Computed values

r²SCANh predicts that orthorhombic Zn₄N₂HF (F222, no. 22) (remark: doubtful: it includes the strain energy of another functional's geometry) has an energy of mixing from Zn2NF and Zn2NH in the I41/amd structure of 9.633 meV/atom.